DFT results

- WTi3 (space group P2/m): PBEsol mean Ti-site bond distance (CN = 8) 2.778 Å